{"formula": "ZrO₂:Ti (Pca2₁, Ti on 12.5% of cation sites)", "case": "clamped to the polar phase's (111) plane at +2% biaxial strain, in its own lowest orientation, one quasi-random Zr28Ti4O64 cell", "xc": "r²SCAN+rVV10", "remark": "not checked against measurements; the polar phase is strongly distorted; the best-oriented polar phase is strongly distorted", "energy relative to the polar Pca21 film [meV per formula unit]": 0.0}
{"formula": "P21/c monoclinic phase of HfO₂ with Sr dopants at 3.12% of cation sites and charge-neutralizing O vacancies at 1.56% of sites", "case": "clamped to the polar phase's (001) plane at +2% biaxial strain, in its own lowest orientation, one quasi-random Hf31SrO63 cell", "xc": "DFT (LDA)", "remark": "not checked against measurements", "energy relative to the polar Pca21 film [meV per formula unit]": -66.2}
{"formula": "La-substituted Pbca ZrO₂ (antipolar orthorhombic), La/(all cations) = 6.25%, compensating O vacancy site fraction = 1.56%", "case": "clamped to the polar phase's (001) plane at +3% biaxial strain, in its own lowest orientation, one quasi-random Zr30La2O63 cell", "xc": "r²SCAN+rVV10", "remark": "not checked against measurements", "energy relative to the polar Pca21 film [meV per formula unit]": -18.1}
{"formula": "La-substituted Pbca ZrO₂ (antipolar orthorhombic), La/(all cations) = 12.5%, compensating O vacancy site fraction = 3.12%", "case": "clamped to the polar phase's (001) plane at +2% biaxial strain, in its own lowest orientation, one quasi-random Zr28La4O62 cell", "xc": "DFT-PBEsol", "remark": "not checked against measurements; the polar phase is strongly distorted", "energy relative to the polar Pca21 film [meV per formula unit]": -9.5}
{"formula": "P21/c monoclinic phase of HfO₂ with Sc dopants at 6.25% of cation sites and charge-neutralizing O vacancies at 1.56% of sites", "case": "clamped to the polar phase's (001) plane at +2% biaxial strain, in its own lowest orientation, one quasi-random Hf30Sc2O63 cell", "xc": "DFT (r2SCAN)", "remark": "not checked against measurements", "energy relative to the polar Pca21 film [meV per formula unit]": -94.5}
{"formula": "orthorhombic antipolar HfO₂ (space group No. 61, Pbca) containing titanium on 6.25% of its cation sites", "case": "clamped to the polar phase's (111) plane at -2% biaxial strain, in its own lowest orientation, one quasi-random Hf30Ti2O64 cell", "xc": "r²SCAN+rVV10", "remark": "not checked against measurements", "energy relative to the polar Pca21 film [meV per formula unit]": -27.1}
{"formula": "P21/c monoclinic phase of Hf₀.₅Zr₀.₅O₂ with Er dopants at 6.25% of cation sites and charge-neutralizing O vacancies at 1.56% of sites", "case": "clamped to the polar phase's (001) plane at 0% biaxial strain, in its own lowest orientation, one quasi-random Hf15Zr15Er2O63 cell", "xc": "r²SCAN+rVV10", "remark": "not checked against measurements", "energy relative to the polar Pca21 film [meV per formula unit]": -21.7}
{"formula": "tetragonal (P42/nmc) Hf0.5Zr0.5O2 with Lu on 6.25% of the cation sites and compensating vacancies on 1.56% of the O sites", "case": "clamped to the polar phase's (111) plane at -2% biaxial strain, in its own lowest orientation, one quasi-random Hf15Zr15Lu2O63 cell", "xc": "DFT (r2SCAN)", "remark": "the same calculation in r2SCAN+rVV10 missed its lab check; the tetragonal cell is distorted, and is tetragonal only on average", "energy relative to the polar Pca21 film [meV per formula unit]": 5.6}
{"formula": "tetragonal (P42/nmc) ZrO2", "case": "clamped to the polar phase's (011) plane at +1% biaxial strain, in its own lowest orientation", "xc": "r²SCAN+rVV10", "remark": "this method missed its lab check", "energy relative to the polar Pca21 film [meV per formula unit]": 38.0}
{"formula": "monoclinic Hf₀.₅Zr₀.₅O₂, space group P21/c", "case": "clamped to the polar phase's (011) plane at -3% biaxial strain, in its own lowest orientation, one quasi-random Hf16Zr16O64 cell", "xc": "DFT-PBEsol", "remark": "not checked against measurements", "energy relative to the polar Pca21 film [meV per formula unit]": -98.6}
{"formula": "polar Pca2₁ phase of ZrO₂ with 3.12 cat.% Zn and compensating vacancies on 1.56% of O sites", "case": "clamped to the polar phase's (111) plane at +2% biaxial strain, in its own lowest orientation, one quasi-random Zr31ZnO63 cell", "xc": "DFT-PBEsol", "remark": "not checked against measurements", "energy relative to the polar Pca21 film [meV per formula unit]": 0.0}
{"formula": "HfO₂:Ce (Pca2₁, Ce on 12.5% of cation sites)", "case": "clamped to the polar phase's (111) plane at 0% biaxial strain, in its own lowest orientation, one quasi-random Hf28Ce4O64 cell", "xc": "DFT (r2SCAN)", "remark": "not checked against measurements", "energy relative to the polar Pca21 film [meV per formula unit]": 0.0}
{"formula": "Gd-substituted Pbca Hf₀.₅Zr₀.₅O₂ (antipolar orthorhombic), Gd/(all cations) = 12.5%, compensating O vacancy site fraction = 3.12%", "case": "clamped to the polar phase's (001) plane at -2% biaxial strain, in its own lowest orientation, one quasi-random Hf14Zr14Gd4O62 cell", "xc": "DFT (r2SCAN)", "remark": "not checked against measurements", "energy relative to the polar Pca21 film [meV per formula unit]": -29.0}
{"formula": "polar Pca2₁ phase of HfO₂ with 6.25 cat.% Mg and compensating vacancies on 3.12% of O sites", "case": "clamped to the polar phase's (001) plane at -2% biaxial strain, in its own lowest orientation, one quasi-random Hf30Mg2O62 cell", "xc": "DFT (LDA)", "remark": "not checked against measurements", "energy relative to the polar Pca21 film [meV per formula unit]": -25.9}
{"formula": "monoclinic (P21/c) ZrO2 with Ga on 6.25% of the cation sites and compensating vacancies on 1.56% of the O sites", "case": "clamped to the polar phase's (001) plane at 0% biaxial strain, in its own lowest orientation, one quasi-random Zr30Ga2O63 cell", "xc": "DFT-PBEsol", "remark": "not checked against measurements", "energy relative to the polar Pca21 film [meV per formula unit]": -37.4}
{"formula": "Ba-substituted Pbca Hf₀.₅Zr₀.₅O₂ (antipolar orthorhombic), Ba/(all cations) = 6.25%, compensating O vacancy site fraction = 3.12%", "case": "clamped to the polar phase's (111) plane at -2% biaxial strain, in its own lowest orientation, one quasi-random Hf15Zr15Ba2O62 cell", "xc": "DFT (LDA)", "remark": "not checked against measurements", "energy relative to the polar Pca21 film [meV per formula unit]": -35.8}